{"compound": "Rb2CdCl2Br2", "space_group": "I4/mmm, tetragonal", "method": "HSEsol", "computed band-gap energy [eV]": 3.9}
{"compound": "VNiSi", "space_group": "P3m1, trigonal", "system": "In(Si) defect (next to 4 Ni), 1 of 12 replaced", "method": "r²SCAN", "D(E) averaged from about 0.4 eV below to about 0.4 eV above E_F [states/eV per atom]": 0.544, "spin polarization near the Fermi level [%]": 7.09, "cell spin magnetic moment [μ_B]": 8.006, "maximum spin magnetic moment on a single atom [μ_B]": 1.130}
{"compound": "Ti2Sn", "space_group": "I4/mmm", "system": "neutral O interstitial, 27-atom cell, Sn-rich", "method": "MACE-MPA-0 (machine-learned potential)", "formation energy E_f [eV]": -4.4}
{"compound": "AgNCO", "space_group": "Cmcm, orthorhombic", "system": "Ti(Ag) defect, doped with 8.33% titanium", "method": "r2SCAN+D3(BJ)", "a [Å]": 3.457, "lattice parameter b [Å]": 10.69, "unit-cell parameter c [Å]": 6.125, "average nearest-neighbor distance at the 2-coordinate dopant site [Å]": 2.150, "relative change in volume per atom [%]": -3.809}